crystal & symmetry & theory & result \\
\hline
Y2Pd3Ge4 & Cmce, no. 64 & DFT (r2SCAN) & interband ε2 (0.5 eV) 84; interband ε2 (0.75 eV) 56; interband ε2 (1 eV) 40; interband ε2 (1.25 eV) 32; interband ε2 (1.5 eV) 26; interband ε2 (2 eV) 19 \\
TiAgSn & P63/mmc, no. 194 & DFT (r2SCAN) & interband ε2 (3 eV) 19; interband ε2 (5 eV) 10 \\
NaAuSnTe2 & P2/c, no. 13 & r2SCAN+rVV10 & interband ε2 (0.5 eV) 12; interband ε2 (0.75 eV) 5.7; interband ε2 (1 eV) 4.1; interband ε2 (1.25 eV) 4.3; interband ε2 (1.5 eV) 6.2; interband ε2 (2 eV) 10 \\
Ba3Cu3Si2 & R-3m, no. 166 & DFT (r2SCAN) & interband ε2 (0.5 eV) 16; interband ε2 (0.75 eV) 12; interband ε2 (1 eV) 14; interband ε2 (1.25 eV) 16; interband ε2 (1.5 eV) 14; interband ε2 (2 eV) 13 \\
SnBi2Te & P4/nmm, no. 129 & r2SCAN+rVV10 & interband ε2 (3 eV) 7.9; interband ε2 (5 eV) 1.7 \\
Pd4Sn3Si & Pm, no. 6 & DFT (r2SCAN) & interband ε2 (3 eV) 14; interband ε2 (5 eV) 7.7 \\
Ba5Au4In & P4/mmm, no. 123 & DFT (r2SCAN) & interband ε2 (3 eV) 2.6; interband ε2 (5 eV) 5.2 \\
PaBe13 & Fm-3c, no. 226 & DFT (r2SCAN) & interband ε2 (0.5 eV) 70; interband ε2 (0.75 eV) 50; interband ε2 (1 eV) 41; interband ε2 (1.25 eV) 20; interband ε2 (1.5 eV) 15; interband ε2 (2 eV) 22 \\
NbCuZnAl & Pmmm, no. 47 & DFT (r2SCAN) & interband ε2 (0.5 eV) 22; interband ε2 (0.75 eV) 27; interband ε2 (1 eV) 25; interband ε2 (1.25 eV) 16; interband ε2 (1.5 eV) 12; interband ε2 (2 eV) 12 \\
YAl & Cmcm, no. 63 & DFT (r2SCAN) & interband ε2 (3 eV) 11; interband ε2 (5 eV) 7.9 \\
Ru2AlP & P4/mmm, no. 123 & DFT (r2SCAN) & interband ε2 (3 eV) 23; interband ε2 (5 eV) 7.9 \\
AcCdSi & Imma, no. 74 & DFT (r2SCAN) & interband ε2 (0.5 eV) 32; interband ε2 (0.75 eV) 29; interband ε2 (1 eV) 22; interband ε2 (1.25 eV) 19; interband ε2 (1.5 eV) 19; interband ε2 (2 eV) 19 \\
Er7Ni2Te2 & Imm2, no. 44 & DFT (r2SCAN) & interband ε2 (3 eV) 9.9; interband ε2 (5 eV) 7.8 \\
Mg2NiIr3Sn4 & P-4m2 & DFT (r2SCAN) & interband ε2 (3 eV) 10; interband ε2 (5 eV) 7.1 \\
Sc2PTe & R-3m, no. 166 & DFT (r2SCAN) & interband ε2 (0.5 eV) 3.5; interband ε2 (0.75 eV) 3.4; interband ε2 (1 eV) 2.4; interband ε2 (1.25 eV) 3.9; interband ε2 (1.5 eV) 6.3; interband ε2 (2 eV) 9.8 \\
Au2F & C2, no. 5 & DFT (r2SCAN) & interband ε2 (3 eV) 9.6; interband ε2 (5 eV) 7.4 \\
YCoB & P4/nmm, no. 129 & r2SCAN+rVV10 & interband ε2 (3 eV) 7.3; interband ε2 (5 eV) 6.6 \\
Fe2Al & I4/mmm & DFT (r2SCAN) & interband ε2 (3 eV) 11; interband ε2 (5 eV) 6.0 \\
Zr3Ir2CuAl3 & P-62m, no. 189 & DFT (r2SCAN) & interband ε2 (3 eV) 15; interband ε2 (5 eV) 9.7 \\
BaLa3Se4 & Cmmm & r2SCAN+rVV10 & interband ε2 (3 eV) 0.70; interband ε2 (5 eV) 7.4 \\
Hf2Rh3Al & P-3m1, no. 164 & DFT (r2SCAN) & interband ε2 (0.5 eV) 104; interband ε2 (0.75 eV) 46; interband ε2 (1 eV) 26; interband ε2 (1.25 eV) 22; interband ε2 (1.5 eV) 20; interband ε2 (2 eV) 14 \\
BaBi & C2/m, no. 12 & r2SCAN+rVV10 & interband ε2 (3 eV) 14; interband ε2 (5 eV) 5.9 \\
Li2CaAl2Ge2 & R-3m, no. 166 & DFT (r2SCAN) & interband ε2 (0.5 eV) 1.0; interband ε2 (0.75 eV) 0.68; interband ε2 (1 eV) 7.0; interband ε2 (1.25 eV) 11; interband ε2 (1.5 eV) 12; interband ε2 (2 eV) 16 \\
MgBi2 & C2/m, no. 12 & r2SCAN+rVV10 & interband ε2 (3 eV) 14; interband ε2 (5 eV) 5.7 \\